formula & symmetry & theory & volume [Å³ per atom] \\
\hline
Ag2CuIn & I4/mmm & DFT-HSE06 & 17 \\